First-principles data

formula	symmetry	case	theory	remark	substitution energy [eV]
tetragonal TiIrRhIn	I-4m2	point defect Sn<sub>In</sub>, 1 out of 8	PET-MAD-S 1.6 (machine-learned potential)	-	-0.01
monoclinic arsenic tritelluride	-	point defect Sc<sub>Te</sub> (site 1 of 3), 1 out of 18	rVV10	-	-0.70
trigonal TaNb<sub>7</sub>N<sub>4</sub>	P3m1	point defect B<sub>N</sub> (site 2 of 4), 1 out of 16	GGA-PBEsol	doubtful	1.26
triclinic In<sub>2</sub>Ga<sub>3</sub>Al<sub>3</sub>Sb<sub>8</sub>	P1	point defect Sn<sub>Sb</sub> (site 6 of 8), 1 out of 16	HSE	doubtful: it includes the strain energy of another functional's geometry	0.97
monoclinic Al<sub>2</sub>Te<sub>2</sub>ClI	Cm	point defect Si<sub>Al</sub> (next to 1 Cl), 1 out of 12	rVV10	doubtful	2.12
Zr2FePd9	P4/mmm	V substituting for Zr, 1 in 4	OFR2	doubtful: it includes the strain energy of another functional's geometry	2.39
rutile lead(IV) oxide	-	point defect Cl<sub>O</sub>, 1 out of 16	WC	doubtful: it includes the strain energy of another functional's geometry	0.20
PtNi3O6	R3	Pd substituting for Ni (site 3 of 3), 1 in 12	r²SCAN	doubtful	1.85
trigonal Hf<sub>2</sub>NbS<sub>3</sub>Te<sub>3</sub>	P3m1	point defect Bi<sub>Te</sub> (site 2 of 3), 1 out of 12	r²SCAN+D3(BJ)	doubtful	1.46
tungsten	-	point defect Li<sub>W</sub>, 1 out of 32	HSE	-	1.87
orthorhombic MoIrSi	Pnma	point defect Ga<sub>Si</sub>, 1 out of 8	HSE	-	1.45
B2 ruthenium aluminide	-	point defect Zr<sub>Al</sub>, 1 out of 16	GGA-PBEsol	-	-0.08
orthorhombic lanthanum indate	-	point defect Y<sub>In</sub>, 1 out of 8	optB86b-vdW	doubtful: it includes the strain energy of another functional's geometry	-4.96
cubic potassium bismuthide	-	point defect Se<sub>Bi</sub>, 1 out of 8	r²SCAN	doubtful	-0.65
trigonal Ta<sub>2</sub>VMoC<sub>2</sub>	P3m1	point defect Mn<sub>V</sub>, 1 out of 4	N12	-	0.87
BaNiGe	Pnma	In substituting for Ge, 1 in 8	vdW-DF2	doubtful: it includes the strain energy of another functional's geometry	0.75